{"compound": "4H-SiC", "system": "complex formed by an arsenic dopant on a silicon site and a chlorine dopant on a carbon site (As_Si–Cl_C), 4H polytype, charge -1, spin 1/2, on the hexagonal site of C and the hexagonal site of Si, about C1 symmetry, nucleus: Si with 4 C at 1.88 to 1.89 Å, 2.67 Å from the atom with the most spin", "method": "PBEsol on HSE06 geometries", "remark": "the isotropic part lacks core polarization", "isotropic ²⁹Si hyperfine coupling a [MHz]": -27.2, "axial ²⁹Si hyperfine coupling b (A∥ = a + 2b) [MHz]": -1.42}